Simulation summary

Calculations on the loss of one H atom from adsorbed CH2C(NH2)NH2 to the Ni/Si-terminated NiSi(111) surface, leaving CH2C(NH)NH2* and H* with harmonic transition-state theory on RPBE//rev-vdW-DF2 (remark: the surface itself rearranges) yield a 200 °C forward rate constant, log10(k/s⁻¹) of 6.3, a 300 °C forward rate constant, log10(k/s⁻¹) of 7.5, a 400 °C forward rate constant, log10(k/s⁻¹) of 8.3, a log10 kb (s⁻¹ per site, unit coverages) at 300 °C of 1.6 and a log10 of the reactive uptake coefficient per gas-surface collision at T = 300 °C of -1.5.
Calculations on gaseous SeO2Cl (name: chlorodioxoselenium) with ωB97X-D3(BJ) yield a Se–O distance (center to ligand) of 1.607 Å, a Se–Cl distance of 2.176 Å, a smallest angle subtended at selenium by its chlorine and oxygen neighbours of 106 deg, a widest Cl–Se–O angle of 107 deg and a θ(O–Se–O) of 118 deg.
With rev-vdW-DF2, we obtain for SiF2 on Ru(0001) (remark: this method missed its lab check) an adsorption energy ΔE_ads (exothermic negative) of -2.76 eV and a formation energy E_f with respect to gaseous HF, SiH4 and H2 of -3.85 eV.
With PBE0-D3(BJ)//ωB97X-D3(BJ), we obtain for gaseous BiF2 (name: bismuth difluoride) (remark: not checked against measurements; a ground state's spin is unsure) an electron affinity (adiabatic) of 1.78 eV and a vertical detachment energy of the anion of 2.87 eV.
With r2SCAN+rVV10, we obtain for a single adatom of W on the Mo(110) substrate capped with one pseudomorphic Ta layer (remark: the added element's arrangement is assumed) a nearest-neighbour distance to Ta at the saddle point for the most facile hop of 2.46 Å, a vertical distance above the clean surface's outermost atom at the saddle of the minimum-barrier hop of 1.93 Å, a Bader charge in the transition state (TS) of the easiest hop of -0.53 e and an absolute Hirshfeld spin moment of the adatom at the saddle point of the easiest hop of 0.63 μB.
With PBEsol (partly with r2SCAN force constants) + T-matrix and Boltzmann transport, we obtain for aluminum-site barium in α-aluminum(III) oxide (orientationally averaged, 1×10²⁰ cm⁻³ defects in the -1 charge state, Ba displaced from the lattice site on relaxation, without phonon–carrier scattering) (remark: the same calculation in r2SCAN missed its lab check on dopants that give free carriers; the defect's scattering is probably a little low) a 200 K lattice thermal conductivity of 37.4 W/(m K), a 400 K lattice thermal conductivity of 18.5 W/(m K) and a 600 K lattice thermal conductivity of 13.0 W/(m K).
With DFT-r2SCAN, we obtain for an O atom (bonded to 4 In; 3.79 Å from the defect) at interstitial H (charge +1; as a hydroxyl; nearest metals In at 2.6 Å, Zn at 2.7 Å, In at 2.8 Å, Ga at 3.0 Å and In at 3.1 Å) in low-density amorphous InGaZnO4 (5.53 g/cm³) (remark: such values missed their lab check; a learned potential made the glass) a ¹⁷O quadrupolar coupling constant C_Q of 1.61 MHz and a quadrupole asymmetry parameter η of 0.73.
With PBE0-D3(BJ)//ωB97X-D3(BJ), we obtain for the gas-phase dissociative ionization e⁻ + GaMe(OMe)2 → GaMe(OMe) + OCH3⁺ (rearranged) + 2 e⁻ (remark: not checked against measurements) a thermochemical reaction threshold ΔE(0 K) of 11.00 eV.
Calculations on a Si atom (bonded to 1 O at 1.64 Å and 3 Si at 2.33 to 2.36 Å; 1.1 Å into the Si from the interface) in a stack of nitrided SiO2 on (110) silicon with HSE06 ΔSCF (remark: atoms' shifts narrowly missed their lab check; one small model of the interface; the frozen core made Si's shifts 12% too large in test molecules) yield a Si 2p BE shift (reference: mean Si⁰ peak position inside the Si layer) of 0.83 eV.
With TASK on r2SCAN geometries, we obtain for zinc-blende SiC (3C, F-43m) containing 4.5×10²⁰ Sb atoms/cm³ in place of 0.926% of the C atoms (periodic charge-neutral doping, pristine r2SCAN lattice constants, SOC not included) (remark: not checked against measurements) a height of the Fermi level above the conduction band bottom in the undoped crystal with the same free-electron density and a uniform neutralising background of 0.325 eV.
Calculations on Sb on Hf's site in HfZrO4 (Pc) (polar orthorhombic phase, Hf and Zr in alternate (001) planes, charge -2, spin 1/2, about C1 symmetry, nucleus: O with 2 Zr at 2.04 to 2.18 Å and 1 Sb at 2.09 Å, 4.76 Å from the atom with the most spin) with r2SCAN on HSE06 geometries (remark: this charge is never the stable one; a lower, rearranged state exists) yield a CQ(¹⁷O) of -3.41 MHz and a local spin population from Voronoi analysis of 0.011 electrons.
With transition-state theory on ωB97M-V//r2SCAN+rVV10, we obtain for thiophene adsorbed on amorphous SiO2 surface with an OH density of 4.1 nm⁻² (1.45 nm² supercell) (remark: not checked against measurements; one patch of a glass that a learned potential made; the reference surface relaxed to a lower form; the slab has a lower form) an Arrhenius E_des for intact molecular desorption at 250 °C of 0.60 eV, a log10 of the rate constant for non-dissociative desorption in s⁻¹ at 150 °C of 8.7, a log10 of the rate constant for non-dissociative desorption in s⁻¹ at 250 °C of 10.1, a log10 of the rate constant for non-dissociative desorption in s⁻¹ at 350 °C of 11.0 and a log10 of the rate constant for non-dissociative desorption in s⁻¹ at 450 °C of 11.6.